| crystal | system | functional | remark | mean length of the stretching bonds [Å] | Cartesian force constant between the bond's two atoms (along the bond) [eV/Å²] |
|---|---|---|---|---|---|
| SiO2(101) (α-cristobalite) terminated by 2.4 OH and 2.4 trimethylsilyloxy groups per nm² | band of the Si-C stretch of CH3 bonded to Si (one mode per cell) at the reacting site after the step O-H* + HfCl4 → O-HfCl3* + HCl, in-plane cell area of 1.6 nm² | r²SCAN+rVV10 | one of several forms of this termination; the product may have lower forms | 1.866 | 14.5 |